Li<sub>2</sub>HgSiS<sub>2</sub>Se<sub>2</sub> (Fmm2) / r2SCAN+D3(BJ) (remark: without LO-TO splitting) / ω<sub>max</sub>(Γ): 501 cm^-1
La<sub>2</sub>CdPtO<sub>6</sub> (R-3), uniaxial [1-100] strain of +1.2% / TM / calculated E<sub>gap</sub>: 2.0 eV
La<sub>2</sub>AgAuIn<sub>4</sub> (Amm2) / PET-OMat-S (machine-learned potential) / G<sub>H</sub>: 30.62 GPa / Young's modulus (Voigt–Reuss–Hill average): 78.58 GPa / Poisson's ratio from the Hill-averaged bulk and shear moduli: 0.283 / longitudinal wave velocity of the polycrystalline aggregate: 3.447 km s⁻¹ / polycrystalline transverse sound velocity: 1.896 km s⁻¹ / elastic-constant Debye temperature T<sub>D</sub>: 214.1 K
Hg2SiS4 (I-42m) / SG4 / elastic-constant Debye temperature T<sub>D</sub>: 187.5 K